Task: estimate the r2SCAN+rVV10 result for Ba₃BiBO₃ (P6₃/mmc, hexagonal).
Answer: magnetic moment 0.0 μB per atom

Task: estimate the r2SCAN+rVV10 result for Tc₂H (P3̄m1, trigonal).
Answer: magnetic moment 0.0 μB per atom

Task: estimate the DFT-PBE result for V₇Pt (I4/mmm, tetragonal).
Answer: magnetic moment 0.0 μB per atom

Task: estimate the r2SCAN+rVV10 result for CaYCuBr6 (C2).
Answer: magnetic moment 0.0 μB per atom

Q: What does DFT (r2SCAN) give for Gd3Y2Pt2Ge (I-42m)?
A: The magnetic moment is 0.0 μB per atom.

Q: What does DFT (r2SCAN) give for DyCo2B2 (I4/mmm) (remark: 4f moments left out)?
A: The magnetic moment is 0.0 μB per atom.

Q: What does DFT (r2SCAN) give for YAl₃C₃ (P6₃/mmc, hexagonal)?
A: The magnetic moment is 0.0 μB per atom.

Q: What does DFT (r2SCAN) give for Ba2YTaO6 (I4/m)?
A: The magnetic moment is 0.0 μB per atom.

Q: What does DFT (r2SCAN) give for BaSrPt (F4̄3m, cubic)?
A: The magnetic moment is 0.0 μB per atom.

Q: What does DFT (r2SCAN) give for LuIrIn (P6̄2m, hexagonal)?
A: The magnetic moment is 0.0 μB per atom.

Task: estimate the DFT (r2SCAN) result for Zr₂CuSbP₂ (R3m, rhombohedral).
Answer: magnetic moment 0.0 μB per atom

Q: What does DFT (r2SCAN) give for wolframite-type GaTaO₄?
A: The magnetic moment is 0.0 μB per atom.

Task: estimate the r2SCAN+rVV10 result for Nb₃Rh₂Hg₂ (I4/mmm, tetragonal).
Answer: magnetic moment 0.0 μB per atom

Task: estimate the DFT (r2SCAN) result for YBO₃ (R3̄c, rhombohedral).
Answer: magnetic moment 0.0 μB per atom

Q: What does DFT (r2SCAN) give for Sr₂Pt₂H (P6̄m2, hexagonal)?
A: The magnetic moment is 0.0 μB per atom.

Task: estimate the DFT (r2SCAN) result for BaCu2O2 (I41/amd).
Answer: magnetic moment 0.0 μB per atom

Q: What does DFT (r2SCAN) give for Ni₂ZrAl (Fm3̄m, cubic)?
A: The magnetic moment is 0.0 μB per atom.

Task: estimate the r2SCAN+rVV10 result for Si₂As₂S (Cc, monoclinic).
Answer: magnetic moment 0.0 μB per atom

Q: What does r2SCAN+rVV10 give for Rb₃SbTe₄ (P1, triclinic)?
A: The magnetic moment is 0.0 μB per atom.

Task: estimate the DFT (r2SCAN) result for carlfriesite (CaTe₃O₈).
Answer: magnetic moment 0.0 μB per atom

Q: What does DFT (r2SCAN) give for RuBe₂Si (Fm3̄m, cubic)?
A: The magnetic moment is 0.0 μB per atom.

Q: What does DFT (r2SCAN) give for Nb3C2O2 (R-3m)?
A: The magnetic moment is 0.0 μB per atom.

Q: What does DFT (r2SCAN) give for Ti₃SnN₂ (P6₃/mmc, hexagonal)?
A: The magnetic moment is 0.0 μB per atom.

Task: estimate the r2SCAN+D4 result for Mo₃O₂S₇ (Amm2, orthorhombic).
Answer: magnetic moment 0.0 μB per atom